First-principles data

[r2SCAN meta-GGA] Ba2LaBiO6 (space group Pn-3) (remark: has imaginary modes; without LO-TO splitting): highest Γ-point phonon frequency = 660 cm⁻¹
[r²SCAN+rVV10] In4SiS4 (space group Cc) (remark: without LO-TO splitting): highest Γ-point phonon frequency = 518 cm⁻¹